{"compound": "RhTaO4", "space_group": "Cmmm", "method": "LDA", "average volume per atom [A^3/atom]": 10.8}